First-principles data

ZnNi4O5, (001) slab, ~7 Å thick ({110} of the parent cubic lattice) by PBEsol+U (remark: not the ground state) -> near-Fermi-level density of states (DOS, window half-width ≈ 0.2 eV) 0.110 states/eV per atom, spin polarisation in the vicinity of the Fermi level -25.62 %, largest local spin magnetic moment μ_spin 1.737 μB
Pd2CaPAs(100) slab [I4mm, tetragonal], 4.2 Å slab by GGA-PBEsol -> near-Fermi-level density of states (DOS, window half-width ≈ 0.2 eV) 0.325 states/eV per atom
CuCoHf2Ge2(11-20) slab [P3m1, trigonal], 4.1 Å slab by GGA-PBEsol -> near-Fermi-level density of states (DOS, window half-width ≈ 0.2 eV) 0.554 states/eV per atom
Ni2YGe, (10-10) slab, film thickness ~10 Å, plane indexed on the ordered lattice, Au replacing the outermost Ni atoms by GGA-PBEsol -> near-Fermi-level density of states (DOS, window half-width ≈ 0.2 eV) 0.654 states/eV per atom
TiTaW4 [Cmmm], (100) surface, 4.5 Å film by r2SCAN meta-GGA -> near-Fermi-level density of states (DOS, window half-width ≈ 0.2 eV) 1.504 states/eV per atom
PdLa2As(110) slab [Cmcm, orthorhombic], 8.1 Å slab by v2-sregTM -> near-Fermi-level density of states (DOS, window half-width ≈ 0.2 eV) 0.772 states/eV per atom
Ni3Si4(11-20) slab [R-3m, rhombohedral], 9.0 Å slab by GGA-PBEsol -> near-Fermi-level density of states (DOS, window half-width ≈ 0.2 eV) 0.358 states/eV per atom
Y6Rh5Ga [Immm], (001) surface, 7.2 Å film by HSE06 hybrid DFT -> near-Fermi-level density of states (DOS, window half-width ≈ 0.2 eV) 0.592 states/eV per atom
CuAu5 [P4/mmm, tetragonal] by OFR2 -> near-Fermi-level density of states (DOS, window half-width ≈ 0.2 eV) 0.272 states/eV per atom
CuPt5 [P4/mmm, tetragonal] by vdW-DF3-opt2 -> near-Fermi-level density of states (DOS, window half-width ≈ 0.2 eV) 1.561 states/eV per atom
Ti6GaN [R-3], (11-20) surface, 7.7 Å film by r2SCAN meta-GGA -> near-Fermi-level density of states (DOS, window half-width ≈ 0.2 eV) 1.178 states/eV per atom
Rh6Mn2B [Fm-3m, cubic] by r2SCAN meta-GGA -> near-Fermi-level density of states (DOS, window half-width ≈ 0.2 eV) 0.955 states/eV per atom, spin polarisation in the vicinity of the Fermi level 31.66 %, largest local spin magnetic moment μ_spin 4.149 μB
Fe2Co5Ge [Pbam], (100) surface, 12.2 Å film by GGA-PBEsol -> near-Fermi-level density of states (DOS, window half-width ≈ 0.2 eV) 0.897 states/eV per atom, spin polarisation in the vicinity of the Fermi level -31.37 %, largest local spin magnetic moment μ_spin 2.923 μB
AlInZr2 [I-4m2, tetragonal] by r2SCAN+D3(BJ)-ATM -> near-Fermi-level density of states (DOS, window half-width ≈ 0.2 eV) 0.501 states/eV per atom, Fermi-surface average of v_F 3.247 10⁵ m/s
ZnZrSc2, (110) slab, thickness: approx. 9 Å, indexing: ordered cell by DFT-LDA -> near-Fermi-level density of states (DOS, window half-width ≈ 0.2 eV) 1.086 states/eV per atom
ScAuZnAl [F-43m], (110) surface, 4.5 Å film by optB88-vdW -> near-Fermi-level density of states (DOS, window half-width ≈ 0.2 eV) 0.898 states/eV per atom
RhCoAl2 [Fm-3m], (110) surface, 4.1 Å film by HSE06 hybrid DFT -> near-Fermi-level density of states (DOS, window half-width ≈ 0.2 eV) 0.455 states/eV per atom
Nb2Ta4C5(110) slab [C2/m, monoclinic], 13.5 Å slab by GGA-PBEsol -> near-Fermi-level density of states (DOS, window half-width ≈ 0.2 eV) 0.422 states/eV per atom
CsCoF3 [P63/mmc], (11-20) surface, 6.2 Å film by GGA-PBEsol -> near-Fermi-level density of states (DOS, window half-width ≈ 0.2 eV) 0.977 states/eV per atom, spin polarisation in the vicinity of the Fermi level -100 %, largest local spin magnetic moment μ_spin 2.566 μB
PdAg2 [Pnma], (001) surface, 18.1 Å film by HISS -> near-Fermi-level density of states (DOS, window half-width ≈ 0.2 eV) 0.220 states/eV per atom
Pt5Ti, (100) slab, thickness ≈ 10 Å, Co substituted for the outermost Pt by r2SCAN meta-GGA (remark: doubtful) -> near-Fermi-level density of states (DOS, window half-width ≈ 0.2 eV) 0.672 states/eV per atom, spin polarisation in the vicinity of the Fermi level -28.83 %, largest local spin magnetic moment μ_spin 2.107 μB
Ga2NbTa2(100) slab [P4/mbm, tetragonal], 13.7 Å slab by r2SCAN meta-GGA -> near-Fermi-level density of states (DOS, window half-width ≈ 0.2 eV) 0.553 states/eV per atom
CaRhIrSn2 [P4/nmm], (100) surface, 4.4 Å film by vdW-DF3-opt1 (remark: doubtful) -> near-Fermi-level density of states (DOS, window half-width ≈ 0.2 eV) 0.662 states/eV per atom
Bi2AlGa [R3m, rhombohedral] by DFT-LDA -> near-Fermi-level density of states (DOS, window half-width ≈ 0.2 eV) 0.056 states/eV per atom
Co2IrTi3(10-10) slab [P-3m1, trigonal], 7.3 Å slab by r2SCAN meta-GGA (remark: doubtful) -> near-Fermi-level density of states (DOS, window half-width ≈ 0.2 eV) 0.682 states/eV per atom, spin polarisation in the vicinity of the Fermi level 14.61 %, largest local spin magnetic moment μ_spin 1.556 μB
ScNi8P2 [C2/m], (001) surface, 20.2 Å film by vdW-DF-cx -> near-Fermi-level density of states (DOS, window half-width ≈ 0.2 eV) 0.701 states/eV per atom
Zn5AgPt4(110) slab [P4/mmm, tetragonal], 8.0 Å slab by HSE06 hybrid DFT -> near-Fermi-level density of states (DOS, window half-width ≈ 0.2 eV) 0.269 states/eV per atom
MgHfSn2 [R-3m], (10-10) surface, 8.6 Å film by GGA-PBEsol -> near-Fermi-level density of states (DOS, window half-width ≈ 0.2 eV) 0.484 states/eV per atom
AlAu(0001) slab [P6_3/mcm, hexagonal], 9.5 Å slab by HSE06 hybrid DFT -> near-Fermi-level density of states (DOS, window half-width ≈ 0.2 eV) 0.254 states/eV per atom
Al4Fe5Si(110) slab [P4/mmm, tetragonal], 6.0 Å slab by GGA-PBEsol -> near-Fermi-level density of states (DOS, window half-width ≈ 0.2 eV) 1.127 states/eV per atom, spin polarisation in the vicinity of the Fermi level -58.27 %, largest local spin magnetic moment μ_spin 1.911 μB
YAuCuSi2, (100) film, about 10 Å thick, with Pd for the outermost Au by vdW-DF3-opt2 -> near-Fermi-level density of states (DOS, window half-width ≈ 0.2 eV) 0.370 states/eV per atom
LaAu2ZnAl, (100) film, about 8 Å thick, with Ga for the outermost Al by r2SCAN meta-GGA -> near-Fermi-level density of states (DOS, window half-width ≈ 0.2 eV) 0.699 states/eV per atom